Calculated properties

Within r²SCAN, Nb substituting for Zr in Hf2Zr2Al3 (space group P6/mmm) (1 in 12) is found to have a substitutional energy of 0.66 eV.
Within N12, C_{O} in barium indium oxide Ba4In2O (space group P21/m) (1 in 4) (remark: doubtful: it includes the strain energy of another functional's geometry) is found to have a substitutional energy of 7.77 eV.
Au substituting for Zn in MgHfZn2 (space group Fm-3m) (1 in 16) was studied in optB88-vdW (remark: doubtful: it includes the strain energy of another functional's geometry), where its substitutional energy equals -0.85 eV.
Pt_{Ti} (14-fold site) in titanium (Ti) (space group P6/mmm) (1 in 36) was studied in PBEsol, where its substitutional energy equals -1.56 eV.
Within HSE06, Cu_{Au} (14-fold site) in calcium gold silicide CaAu6Si2 (space group P4/mmm) (1 in 24) (remark: doubtful) is found to have a substitutional energy of 0.01 eV.
Al_{Hg} (next to 1 Cl and 1 P) in Hg2PCl2 (space group C2/m) (1 in 12) was studied in PET-OMat-S (machine-learned potential), where its substitutional energy equals -2.77 eV.
Pt_{Pd} (site 3 of 3) in lanthanum palladium indium silicide La2Pd4InSi3 (space group P-4m2) (1 in 16) was studied in PET-OMat-S (machine-learned potential), where its substitutional energy equals -0.50 eV.
Within r2SCAN+rVV10, Zn_{Ni} in hafnium nickel silicide HfNiSi2 (space group P4/nmm) (1 in 8) is found to have a substitutional energy of 0.94 eV.
Ag_{Mg} in KMgTlSiTe4 (space group I222) (1 in 4) was studied in PBEsol, where its substitutional energy equals 2.20 eV.
Within PBEsol, Pb_{In} in La-Zn-In compound LaZnIn (space group P63mc) (1 in 8) is found to have a substitutional energy of -0.02 eV.
Ge_{Al} in Nb-Ru-Al compound NbRu2Al (space group Fm-3m) (1 in 8) was studied in r2SCAN+rVV10+SOC, where its substitutional energy equals 1.17 eV.
Within PBEsol, Cu_{Ir} in Ca-Ru-Ir-Sn compound Ca2RuIrSn4 (space group Amm2) (1 in 4) is found to have a substitutional energy of 0.73 eV.
Within rev-vdW-DF2, Cd_{Pb} (site 1 of 4) in Pb4Sn3S6Se (space group Cm) (1 in 12) (remark: doubtful: it includes the strain energy of another functional's geometry) is found to have a substitutional energy of 0.27 eV.
Within HSE06, P_{N} (site 2 of 8) in ordered In0.125Al0.875N (space group Pm) (1 in 16) (remark: doubtful: it includes the strain energy of another functional's geometry) is found to have a substitutional energy of 3.14 eV.
Within HSE06, Zr substituting for La in LaCoIn5 (space group P4/mmm) (1 in 4) is found to have a substitutional energy of 1.21 eV.
Within r²SCAN, Cd substituting for Ga (site 1 of 3) in GaAlAs2 (space group P3m1) (1 in 12) is found to have a substitutional energy of 1.27 eV.